First-principles data

WC-type VN [No. 187] | r²SCAN | phonon energy below which half of the resistivity at 77 K lies: 20 meV
NiPtCuGa [Pmmm] | PBEsol+SOC | phonon energy below which half of the resistivity at 77 K lies: 12 meV
Ti4WIr3 [No. 139] | PBEsol+SOC | phonon energy below which half of the resistivity at 77 K lies: 12 meV
CaCu2Ge2 [I4/mmm] | r²SCAN | phonon energy below which half of the resistivity at 77 K lies: 11 meV
LaAuAl3 [No. 107] | r²SCAN | phonon energy below which half of the resistivity at 77 K lies: 11 meV
SrZr4Se8 [No. 166] | r²SCAN | phonon energy below which half of the resistivity at 77 K lies: 7.9 meV
PrOs2Si2 [No. 139] | r²SCAN | phonon energy below which half of the resistivity at 77 K lies: 14 meV
BaCuAl2 [No. 63] | r²SCAN | phonon energy below which half of the resistivity at 77 K lies: 10 meV
TaCr2 [No. 227] | PBEsol+SOC | phonon energy below which half of the resistivity at 77 K lies: 18 meV
Y4PdGa12 [No. 229] | r²SCAN | phonon energy below which half of the resistivity at 77 K lies: 14 meV
YbNiAl [No. 189] | r²SCAN | phonon energy below which half of the resistivity at 77 K lies: 12 meV
FeSi-type RhSn | r²SCAN | phonon energy below which half of the resistivity at 77 K lies: 13 meV
perovskite LiNiH3 | r²SCAN | phonon energy below which half of the resistivity at 77 K lies: 26 meV
BaPdIn6 [No. 123] | r²SCAN | phonon energy below which half of the resistivity at 77 K lies: 8.2 meV
SrIrP [P213] | r²SCAN | phonon energy below which half of the resistivity at 77 K lies: 11 meV
Sc4Ni3Rh [No. 47] | r²SCAN | phonon energy below which half of the resistivity at 77 K lies: 13 meV
BaAuZn2Ge [I4mm] | r²SCAN | phonon energy below which half of the resistivity at 77 K lies: 7.3 meV
YNi2Si2 [I4/mmm] | r²SCAN | phonon energy below which half of the resistivity at 77 K lies: 17 meV
SrMg2Cu2Ge2 [No. 166] | r²SCAN | phonon energy below which half of the resistivity at 77 K lies: 14 meV
D022 VNi3 | r²SCAN | phonon energy below which half of the resistivity at 77 K lies: 23 meV
TaGa2Al [No. 119] | PBEsol+SOC | phonon energy below which half of the resistivity at 77 K lies: 16 meV
MgCu2 [No. 227] | r²SCAN | phonon energy below which half of the resistivity at 77 K lies: 14 meV
ZrCuGe [Pnma] | r²SCAN | phonon energy below which half of the resistivity at 77 K lies: 16 meV
LaNi2Al5 [No. 71] | r²SCAN | phonon energy below which half of the resistivity at 77 K lies: 14 meV